formula  symmetry  case  theory  result
Pb₂BeSi₂O₇  P4₂/mnm, No. 136  -  r²SCAN  V/N 13.0 Å³/atom
Cu₂NiAl  I4/mmm, No. 139  (1 1 4) face, nonmagnetic calculation  PBEsol  surface formation energy 1.94 J/m2